Relaxed structures from a DFT study of these cases:
- cleavage on the (110) plane of BN (F-43m)
- the (110) surface of BN (F-43m); cut between atomic planes 1.28 Å apart, with B and N outermost on both sides

They can include metastable forms, forms that only their symmetry keeps from distorting, and reference structures, such as a clean host or a free molecule. Many lattices were held, and may come from another functional. Learned potentials proposed many of the starting structures, and made any amorphous part.

A slab (30 B and 30 N atoms), relaxed in r2SCAN with the first 12 atoms held:
60
Lattice="2.5527 0 0 0 7.22 0 0 0 30.4" pbc="T T F"
B 1.276 1.805 13.908
N 0 2.707 13.908
B 1.276 5.415 13.908
N 0 6.317 13.908
B 0 0 15.184
N 1.276 0.903 15.184
B 0 3.61 15.184
N 1.276 4.512 15.184
B 1.276 1.805 16.461
N 0 2.708 16.461
B 1.276 5.415 16.461
N 0 6.317 16.461
N 0 2.651 6.251
N 0 6.261 6.251
B 1.276 1.99 6.462
B 1.276 5.6 6.462
B 0 0.01 7.468
N 1.276 0.886 7.493
B 0 3.62 7.468
N 1.276 4.496 7.493
B 1.276 1.812 8.816
N 0 2.71 8.804
B 1.276 5.422 8.816
N 0 6.32 8.804
N 1.276 0.901 10.076
B 0 3.608 10.075
N 1.276 4.511 10.076
B 0 7.218 10.075
B 1.276 1.805 11.356
N 0 2.707 11.356
B 1.276 5.415 11.356
N 0 6.317 11.356
B 0 -0.001 12.631
N 1.276 0.902 12.631
B 0 3.609 12.631
N 1.276 4.512 12.631
B 0 -0.001 17.737
N 1.276 0.902 17.738
B 0 3.609 17.737
N 1.276 4.512 17.738
B 1.276 1.805 19.013
N 0 2.707 19.013
B 1.276 5.415 19.013
N 0 6.317 19.013
N 1.276 0.901 20.293
B 0 3.608 20.294
N 1.276 4.511 20.293
B 0 7.218 20.294
B 1.276 1.812 21.553
N 0 2.71 21.564
B 1.276 5.422 21.553
N 0 6.32 21.564
B 0 0.01 22.901
N 1.276 0.886 22.876
B 0 3.62 22.901
N 1.276 4.496 22.876
B 1.276 1.99 23.906
B 1.276 5.6 23.906
N 0 2.651 24.118
N 0 6.261 24.118

A slab (30 B and 30 N atoms), relaxed in r2SCAN with the first 12 atoms held:
60
Lattice="2.5527 0 0 0 7.22 0 0 0 30.4" pbc="T T F"
B 1.275 1.805 13.908
N 2.551 2.707 13.908
B 1.275 5.415 13.908
N 2.551 6.317 13.908
B 2.551 0 15.184
N 1.275 0.903 15.184
B 2.551 3.61 15.184
N 1.275 4.512 15.184
B 1.275 1.805 16.461
N 2.551 2.708 16.461
B 1.275 5.415 16.461
N 2.551 6.317 16.461
N 1.275 0.772 5.224
B 2.551 0.074 5.315
B 1.275 2.101 5.811
N 2.551 5.915 5.774
N 2.551 2.691 6.197
B 1.275 5.432 6.272
B 2.551 3.615 7.382
N 1.275 4.498 7.444
N 2.551 2.648 8.734
B 1.275 5.523 8.725
N 2.551 6.311 8.802
B 1.275 1.944 9.025
N 1.275 0.906 10.05
B 2.551 7.188 9.989
B 2.551 3.663 10.126
N 1.275 4.489 10.073
B 1.275 5.426 11.341
N 2.551 6.322 11.348
B 1.275 1.803 11.379
N 2.551 2.702 11.362
N 1.275 0.898 12.629
B 2.551 3.618 12.64
N 1.275 4.514 12.633
B 2.551 7.21 12.62
N 1.275 0.898 17.739
B 2.551 3.618 17.728
N 1.275 4.514 17.736
B 2.551 7.21 17.749
B 1.275 1.803 18.989
N 2.551 2.702 19.006
B 1.275 5.426 19.028
N 2.551 6.322 19.021
B 2.551 3.663 20.243
N 1.275 0.906 20.319
N 1.275 4.489 20.296
B 2.551 7.188 20.38
B 1.275 1.944 21.343
N 2.551 2.648 21.634
B 1.275 5.523 21.644
N 2.551 6.311 21.567
N 1.275 4.498 22.925
B 2.551 3.615 22.987
B 1.275 5.432 24.097
N 2.551 2.691 24.171
B 1.275 2.101 24.558
N 2.551 5.915 24.595
B 2.551 0.074 25.053
N 1.275 0.772 25.144
